Calculated properties

transition-state theory on r²SCAN+rVV10 run on clean (0001) surface of ruthenium, (2,4-dimethylpentadienyl)(ethylcyclopentadienyl)ruthenium adsorbed on a full inhibitor layer of trimethoxy(propyl)silane (bound by Si(nPr)(OMe)3 → SiC6H15O3* + ½ H2; 1.9 per nm²), less one molecule per cell,, surface cell area 1.57 nm² (remark: not checked against measurements; with estimated vibrations) finished: Arrhenius desorption activation energy of the intact molecule at 250 °C = 1.38 eV, log10 of the frequency factor for molecular desorption in s⁻¹ at 250 °C = 18.0, log10 of the first-order rate constant for molecular desorption in s⁻¹ at 150 °C = 1.5, log10 of the first-order rate constant for molecular desorption in s⁻¹ at 250 °C = 4.7, log10 of the first-order rate constant for molecular desorption in s⁻¹ at 350 °C = 6.8
DFT (PBEsol) run on cubic Cu (space group Fm-3m), (775) slab, miscut from (111), without reconstruction (remark: not checked against measurements) finished: E_surf = 1.73 J/m2; vs observed: Cu (fcc, Fm-3m): mean surface energy 1.7 J/m²
LAK with a full core hole on r²SCAN geometries run on amorphous multicomponent oxide with In, Ga and Zn cations in a mole ratio of 1:3:6, O atom (neighbours Zn at 1.91 Å (which has 4 O), Zn at 1.96 Å (4 O), Zn at 1.97 Å (4 O), Zn at 2.09 Å (5 O)), defect-free quenched configuration #4, spectral broadening 1 eV, measured ZnO peak used as the energy calibration standard (remark: such values missed their lab check; a learned potential made the glass) finished: O K-edge absorption onset at a cross section of 0.25 Mb = 532.09 eV, center of gravity of the O K-edge absorption from 528 to 548 eV = 538.41 eV, location of the 1st of 2 maxima in the O K-edge absorption cross-section = 536.1 eV, O K-edge NEXAFS peak energy (2nd peak out of 2) = 541.4 eV
HSE06 on r²SCAN+rVV10 geometries run on nonpolar o-phase (Pbcn) ZrO2 (100) film with 8 layers of metal ions and vacuum on both sides, indices in the a, b, c = 5.0, 5.6, 5.2 Å setting, adsorbate-free (remark: not checked against measurements; the Pbcn crystal isn't quite a minimum; it may have no barrier to the lower form; only metastable; the k-mesh can miss a band edge) finished: ionisation energy I (mean of top and bottom faces) = 7.99 eV, electron affinity χ (two-surface average) = 3.07 eV, calculated energy band gap (counting any surface states) = 4.92 eV
r²SCAN+rVV10 run on GaN(0001), with three Cl for every four top Ga atoms, surface Ga atom (bonded to 3 N and Cl; 2.1 Å below the surface's top heavy atom; one of 12 alike) (remark: the slab has an unscreened polarization field) finished: Ga-N bond length (min) = 1.94 angstrom, largest bond length d(Ga–N) = 1.96 angstrom, gallium–chlorine bond length = 2.29 angstrom
LC-ωPBE-D3(BJ)/SMD//B3LYP-D4 run on Si–H bond cleavage by water, assisted by aqueous HF, in Si(SiH3)3-H (a cluster model of Si), 3 added explicit waters, c(etchant) = 1 mol/L, along the associative path (remark: this method missed its lab check) finished: Gibbs free energy barrier at 25 °C (largest rise from the reactants or any preceding minimum) = 138.2 kJ/mol, log10 of the Eyring rate constant per bond (s⁻¹) at 25 °C and 1 M etchant = -11.4
r²SCAN+rVV10//rev-vdW-DF2 run on the reaction HCl* → Cl* + H* on W(110) (remark: the same calculation in rev-vdW-DF2 missed its lab check; the saddle is mainly another motion than the bond's breaking) finished: activation barrier relative to the adsorbed reactant = 0.02 eV, transition-state energy referenced to the vapour-phase reactant = -0.41 eV
DFT (PBEsol) run on 6-atom indium nucleus on the clean α-Al2O3(0001) surface, before reaction with the surface (remark: the same calculation in r2SCAN+rVV10 missed its lab check; the flat form isn't level) finished: energy of the heaped or upright form less the flat-lying form = -0.21 eV